Compound, Space group, Case, Theory, Result
InAlSb2, I-42d, Sb 3d5/2 core level, DFT-HSE06, binding energy from the valence band top 524.64 eV
MgZnSe2, P-4m2, Zn 2p3/2 core level, DFT-HSE06, binding energy from the valence band top 1017.98 eV
Sc2SeS2, Immm, "Se 3d core level, reference: 2H-NbSe2, in space group 194", DFT-r2SCAN, binding energy from the valence band top 52.65 eV; binding energy shift -0.45 eV; initial state part of the shift -1.12 eV; screening part of the shift 0.67 eV
clinopyroxene magnesium metagermanate, -, "inner-shell 3d electrons of Ge atoms, reference: germanium, in space group 227", DFT-r2SCAN, binding energy from the valence band top 29.25 eV; binding energy shift -0.11 eV; initial state part of the shift -1.48 eV; screening part of the shift 1.38 eV
MgCuP, P4/nmm, Cu 2p3/2 core level, DFT-HSE06, binding energy from the valence band top 931.37 eV
α-AgSbS2, C2/c, "Sb 3d core level, reference: antimony, in space group 166", DFT-r2SCAN, binding energy from the valence band top 528.68 eV; binding energy shift 0.48 eV; initial state part of the shift -0.33 eV; screening part of the shift 0.82 eV
Zn4SeS3, P-43m, Se 3d5/2 core level, DFT-HSE06, binding energy from the valence band top 52.33 eV
Ag3PS4, Pmn21, P 2p3/2 core level, DFT-HSE06, binding energy from the valence band top 131.14 eV
LaNiIrO6, P312, "O 1s core level, reference: IrO2, in space group 136", DFT-r2SCAN, binding energy from the valence band top 528.36 eV; binding energy shift -1.64 eV; initial state part of the shift -1.82 eV; screening part of the shift 0.18 eV
Ba₄In₂Te₂S₅, P4/mbm, "inner-shell 3d electrons of Te atoms, reference: NiTe2, in space group 164", DFT-r2SCAN, binding energy from the valence band top 571.86 eV; binding energy shift -0.76 eV; initial state part of the shift -1.83 eV; screening part of the shift 1.07 eV
strontium peroxide (SrO₂), Pnma, inner-shell 1s electrons of O atoms, DFT-HSE06, binding energy from the valence band top 529.15 eV
bismuth tungstate (Bi₂WO₆), Aea2, "inner-shell 4f electrons of Bi atoms, reference: bismuth, in space group 166", DFT-r2SCAN, binding energy from the valence band top 156.99 eV; binding energy shift -0.01 eV; initial state part of the shift -1.27 eV; screening part of the shift 1.26 eV
Ga₃AlSb₄, P4̄3m, "inner-shell 2p electrons of Ga atoms, reference: gallium, in space group 64", DFT-r2SCAN, binding energy from the valence band top 1116.75 eV; binding energy shift 0.35 eV; initial state part of the shift -0.06 eV; screening part of the shift 0.40 eV
Ag3PSe4, Pmn21, Ag 3d5/2 core level, DFT-HSE06, binding energy from the valence band top 365.44 eV
Bi2TeO6, Cmce, "Bi 4f core level, reference: bismuth, in space group 166", DFT-r2SCAN, binding energy from the valence band top 157.05 eV; binding energy shift 0.05 eV; initial state part of the shift -1.25 eV; screening part of the shift 1.30 eV
Zn₄InGaO₇, P6₃/mmc, "inner-shell 2p electrons of Ga atoms, reference: gallium, in space group 64", DFT-r2SCAN, binding energy from the valence band top 1116.25 eV; binding energy shift -0.15 eV; initial state part of the shift -2.22 eV; screening part of the shift 2.07 eV
Bi2MgHfO6, P21/c, Hf 4f7/2 core level, DFT-HSE06, binding energy from the valence band top 13.96 eV
Ca3Cu2O5, Immm, "Ca 2p core level, reference: calcium, in space group 225", DFT-r2SCAN, binding energy from the valence band top 344.69 eV; binding energy shift -1.51 eV; initial state part of the shift -3.63 eV; screening part of the shift 2.13 eV
wurtzite zinc selenide, -, inner-shell 3d5/2 electrons of Se atoms, DFT-HSE06, binding energy from the valence band top 52.59 eV
Zn₄Se₃S, R3m, inner-shell 2p3/2 electrons of Zn atoms, DFT-HSE06, binding energy from the valence band top 1018.27 eV
BiInO3, Pna21, O 1s core level, DFT-HSE06, binding energy from the valence band top 526.83 eV
SrGaO(BO3), Pccn, O 1s core level, DFT-HSE06, binding energy from the valence band top 527.31 eV
Nb₂P₄O₁₅, P2₁, inner-shell 1s electrons of O atoms, DFT-HSE06, binding energy from the valence band top 527.79 eV
diamond-cubic germanium, -, inner-shell 3d5/2 electrons of Ge atoms, DFT-HSE06, binding energy from the valence band top 28.96 eV
InAl2N3, Cmc21, Al 2p3/2 core level, DFT-HSE06, binding energy from the valence band top 70.68 eV
SrNb₂V₂O₁₁, Cm, "inner-shell 3d electrons of Sr atoms, reference: strontium, in space group 225", DFT-r2SCAN, binding energy from the valence band top 131.34 eV; binding energy shift -2.86 eV; initial state part of the shift -4.67 eV; screening part of the shift 1.81 eV
Ba₃Lu₄O₉, R3, inner-shell 4d5/2 electrons of Lu atoms, DFT-HSE06, binding energy from the valence band top 187.47 eV
beta-platinum dioxide, Pnnm, "inner-shell 1s electrons of O atoms, reference: IrO2, in space group 136", DFT-r2SCAN, binding energy from the valence band top 529.74 eV; binding energy shift -0.26 eV; initial state part of the shift -0.71 eV; screening part of the shift 0.45 eV
BaCoOS, Cmcm, inner-shell 1s electrons of O atoms, DFT-HSE06, binding energy from the valence band top 527.26 eV
In₂WO₄, P3̄m1, "inner-shell 4f electrons of W atoms, reference: tungsten, in space group 229", DFT-r2SCAN, binding energy from the valence band top 33.56 eV; binding energy shift 2.16 eV; initial state part of the shift 0.70 eV; screening part of the shift 1.46 eV
CuAu-type InGaP₂, -, inner-shell 3d5/2 electrons of In atoms, DFT-HSE06, binding energy from the valence band top 441.13 eV
InGa₃Sb₄, P4̄3m, "inner-shell 2p electrons of Ga atoms, reference: gallium, in space group 64", DFT-r2SCAN, binding energy from the valence band top 1116.83 eV; binding energy shift 0.43 eV; initial state part of the shift 0.05 eV; screening part of the shift 0.38 eV